Computed values

Q: What does MACE-MPA-0 (machine-learned potential) give for Zr2SeS (Imma)?
A: The GH is 35.75 GPa, the Hill Young's modulus EH is 88.69 GPa, the maximum zone-centre vibrational frequency of the computational cell is 238.4 cm-1, the ZrS–ZrSe mixing energy (P4/nmm endmembers as reference) is 25.93 meV per atom, the Voigt-Reuss-Hill Poisson ratio ν_VRH is 0.240 and the polycrystalline P-wave velocity is 4.178 km s⁻¹.

Q: What does v2-sregTM give for ScYCSe (P-3m1)?
A: The density of electronic states g(E) within roughly 0.4 eV on either side of the Fermi level is 0.093 states/eV per atom.

Q: What does hybrid DFT (HSE06) give for the (100) surface plane of Hg2CdSe2Te (Cmc21) (6.6 Å thick film)?
A: The theoretical electronic band gap is 2.21 eV.

Q: What does SevenNet-l3i5+D3(BJ) (machine-learned potential) give for SnSr3Ge2F18 (R32)?
A: The polycrystalline transverse sound velocity is 1.470 km s⁻¹ and the Debye temperature from elastic constants is 196.3 K.

Q: What does DFT (PBEsol) give for a Bi substitutional on Te (BiTe) in USbTe (P4/nmm) (1-in-8 replacement)?
A: The cell parameter a is 4.253 Å, the unit-cell parameter c is 8.814 Å, the average distance from the impurity site to the 5 nearest atoms is 3.146 Å and the per-atom volume change ΔV/V0 is 0.151 %.

Task: estimate the PET-OMAD-S (machine-learned potential) result for the (010) surface plane of BiScSe3 (P21/m) (3.9 Å thick film).
Answer: surface formation energy 0.39 J/m^2

Q: What does DFT (r2SCAN) give for the (10-11) surface of SrO (P63/mmc) (14.9 Å film)?
A: The VBM depth below vacuum is 4.59 eV.

Task: estimate the DFT-LDA result for Ge substituting for Al (site 3 of 5) in Sr2MgAl7 (P-4m2) (1 in 28) (remark: doubtful: it includes the strain energy of another functional's geometry).
Answer: substitutional energy -0.09 eV

Task: estimate the DFT (PBEsol) result for the (100) surface of Ti3Co (Imm2) (5.7 Å film).
Answer: average nearest-neighbour interatomic distance 2.316 Å, slab thickness between the outermost nuclei 4.342 Å and minimum atomic pair distance r_min 2.248 Å

Q: What does hybrid DFT (HSE06) give for a Be substitutional on O (BeO) in CaC2-type BaO2 (1-in-32 replacement) (remark: doubtful)?
A: The theoretical largest energy gap near the Fermi level is 1.965 eV.

Q: What does DFT (r2SCAN) give for La4NS3Cl3 (P63mc)?
A: The theoretical largest energy gap near the Fermi level is 3.355 eV and the theoretical E_LUMO − E_HOMO is 3.355 eV.

Task: estimate the MS0 result for ZnAgCr4Se8 (F-43m) (remark: doubtful: it includes the strain energy of another functional's geometry).
Answer: heat of formation -0.68 eV atom⁻¹

Task: estimate the DFT (PBEsol) result for a neutral Y-on-Pt antisite defect (YPt) (5-fold site) in CuPt3Y2Ge4 (P-4m2) (30-atom simulation cell).
Answer: density of electronic states g(E) within roughly 0.4 eV on either side of the Fermi level 0.389 states/eV per atom

Task: estimate the DFT (r2SCAN) result for Rh.
Answer: density of electronic states g(E) within roughly 0.4 eV on either side of the Fermi level 1.371 states/eV per atom

Q: What does DFT (PBEsol) give for the (11-20) surface plane of Cu3AgNi (R3m) (3.9 Å thick film)?
A: The surface formation energy is 1.74 J/m^2.

Q: What does BLYP give for a neutral missing Ti atom (VTi) (14-fold site) in Al6Ti7 (R-3m) (Ti-rich limit, 52-atom supercell) (remark: doubtful: it includes the strain energy of another functional's geometry)?
A: The defect formation energy is 1.54 eV.

Q: What does DFT (r2SCAN) give for the (010) surface plane of Sn3Pt2MgSr2 (Cm) (11.1 Å thick film)?
A: The density of electronic states g(E) within roughly 0.2 eV on either side of the Fermi level is 0.412 states/eV per atom.

Q: What does DFT (r2SCAN) give for a neutral missing Nb atom (VNb) in NbAg2LiSe4 (P-42m) (32-atom simulation cell)?
A: The net spin magnetisation per cell is 0.960 Bohr magnetons and the largest on-site spin moment is 0.103 Bohr magnetons.

Q: What does MACE-MPA-0 (machine-learned potential) give for HfNb2Mo8 (C2/m)?
A: The bulk modulus B0 is 275 GPa.

Q: What does r2SCAN+SOC give for a Zr substitutional on Ti (ZrTi) in Nb2TiC2 (C2/c) (1-in-6 replacement)?
A: The substitutional energy is 0.26 eV.

Q: What does hybrid DFT (HSE06) give for the (10-11) surface plane of Pt2CoO6 (P-31m) (12.0 Å thick film) (remark: doubtful)?
A: The electron affinity χ is 5.62 eV.

Q: What does hybrid DFT (HSE06) give for GaAlSc6Y2N10 (C2)?
A: The heat of formation is -1.69 eV atom⁻¹.

Q: What does DFT (PBEsol) give for V2Pt3 (I4/mmm)?
A: The bulk modulus B0 is 268 GPa.

Q: What does DFT (r2SCAN) give for a slab cut parallel to the (100) plane of NiTiBaAs2 (thickness ≈ 12 Å, Ta substituted for the outermost Ti) (remark: doubtful)?
A: The vacuum work function is 3.55 eV.